{"compound": "YCrAsS", "space_group": "P4/nmm", "system": "on the lattice of LaCrAsS", "method": "HSE03", "magnetic moment per atom [μB/atom]": 0.00}
{"compound": "2H-WSe2", "space_group": "P63/mmc", "system": "-2.4% biaxial strain in the (0001) plane", "method": "PBE+D3(BJ)", "length of lattice vector a [Å]": 3.200, "length of lattice vector c [Å]": 12.91, "crystallographic density Dx [g/cm^3]": 9.913, "mean nearest-neighbour (NN) spacing [Å]": 2.521, "distance from tungsten to the closest atom in its first coordination shell [Å]": 2.521, "d_max from W to its first coordination shell [Å]": 2.521, "lab value": "unstrained WSe2 (P63/mmc): density = 9.2 g/cm³; unstrained WSe2 (hexagonal, P63/mmc): a = 3.28, c = 12.98 Å"}
{"compound": "PdBa2H6", "space_group": "Cmce", "method": "PBEsol", "crystallographic density Dx [g/cm^3]": 5.166, "mean nearest-neighbour (NN) spacing [Å]": 2.084, "length of lattice vector a [Å]": 14.61, "cell parameter along the b axis [Å]": 5.836, "length of lattice vector c [Å]": 5.837, "avg. NN distance at the Pd site (4 neighbors) [Å]": 1.676}
{"compound": "rock-salt CaO", "space_group": "Fm-3m", "method": "PBEsol", "computed VBM–CBM gap [eV]": 3.53, "lab value": "band gap = 7.03 eV"}
{"compound": "Ga2EuP2", "space_group": "P2/m", "method": "PBE+U", "mean atomic volume [Å^3/atom]": 22.5}
{"compound": "TiWSi4", "space_group": "Amm2", "method": "r²SCAN", "d_max from W to its first coordination shell [Å]": 2.680}
{"compound": "Li2MnCl4", "space_group": "Fmmm", "system": "+1.5% biaxial strain in the (001) plane", "method": "PBEsol", "largest single-site spin moment (m_max) [μ_B]": 4.544}
{"compound": "LuF3", "space_group": "P-3m1", "method": "PBEsol+D3(BJ)", "computed minimum direct band gap [eV]": 6.915}
{"compound": "Ga4C", "space_group": "R-3m", "system": "(0001)-plane biaxial strain: +0.5%", "method": "PBE", "density of states within about 0.4 eV of the Fermi energy [states/eV per atom]": 0.304, "strain energy per atom [meV atom⁻¹]": 0.203, "average of the two in-plane principal stresses (tension taken as positive) [GPa]": 0.456}
{"compound": "Cu3PAs", "space_group": "Cmme", "method": "PBE", "computed VBM–CBM gap [eV]": 0.00}
{"compound": "Li2CuSn", "space_group": "F-43m", "method": "PET-OMat-S (machine-learned potential)", "remark": "without LO-TO splitting", "highest optical phonon frequency at Γ [cm-1]": 371}
{"compound": "AlZnPdY", "space_group": "F-43m", "method": "PBE", "heat of formation [eV atom⁻¹]": -0.61}
{"compound": "CaBr2", "system": "atomically thin sheet", "method": "PBE0@PBE", "ionization potential [eV]": 8.89}
{"compound": "ThGe2", "space_group": "I41/amd", "system": "-2.25% biaxial (001) strain at constant perpendicular cell length", "method": "PBEsol", "density of states within about 0.2 eV of the Fermi energy [states/eV per atom]": 0.506, "strain energy per atom [meV atom⁻¹]": 16.15, "average of the two in-plane principal stresses (tension taken as positive) [GPa]": -5.586}
{"compound": "Lu2InGaO6", "space_group": "P-6m2", "method": "PBEsol", "bulk elastic modulus [GPa]": 170}
{"compound": "Hf3TiAlSi3", "space_group": "Pm", "method": "PET-OMAD-S (machine-learned potential)", "polycrystalline shear modulus in the Voigt-Reuss-Hill approximation [GPa]": 81.94, "E_VRH [GPa]": 204.5}
{"compound": "AuRb5Se3", "space_group": "P-62m", "system": "in the unit cell of Rb5AgSe3", "method": "revPBE+D3(BJ)", "remark": "doubtful", "harmonic mean of the directional hole effective masses [mₑ]": 2.718}
{"compound": "Fe3RuSi4", "space_group": "R3", "system": "+1% biaxial (0001) strain at constant perpendicular cell length", "method": "PBEsol", "remark": "doubtful: the gap is so narrow that the bands may be crossed or inverted", "computed VBM–CBM gap [eV]": 0.11}
{"compound": "LiNbO3-type TiZnO3", "method": "PBEsol", "computed VBM–CBM gap [eV]": 2.89, "lab value": "TiZnO3 (R-3): band gap = 3.1 eV"}
{"compound": "ordered Ga0.5Al0.5N", "space_group": "P3m1", "method": "GLLB-SC", "computed minimum direct band gap [eV]": 4.782}
{"compound": "AlGa2As3", "space_group": "I-4m2", "method": "PBE", "crystallographic density Dx [g/cm^3]": 4.573, "mean nearest-neighbour (NN) spacing [Å]": 2.484, "length of lattice vector a [Å]": 4.072, "length of lattice vector c [Å]": 17.14, "avg. NN distance at the As site (4 neighbors) [Å]": 2.487}
{"compound": "AuCuSbBi", "space_group": "P3m1", "method": "PBEsol", "remark": "doubtful", "average electron speed at the Fermi level [10⁵ m/s]": 8.152}
{"compound": "Cd5PbS3Se3", "space_group": "Cm", "method": "optB88-vdW", "computed minimum direct band gap [eV]": 1.165}
{"compound": "BiKF4", "space_group": "Cmmm", "system": "in the unit cell of AgBiF4", "method": "RPBE", "computed VBM–CBM gap [eV]": 3.21}